DFT results

| Crystal | Space group | System | Functional | Remark | Result |
|---|---|---|---|---|---|
| NiO | Fm-3m | +2.4% biaxial strain in the (001) plane | PBE+U | not the ground state; doubtful | magnetization M 1.00 μ_B/atom |
| orthorhombic CoWHf | #69 | (100)-plane biaxial strain: -1.5% | CHGNet 0.3.0 (machine-learned potential) | - | strain energy per atom 4.794 meV/atom; avg. in-plane stress (+ = tension) -2.953 GPa |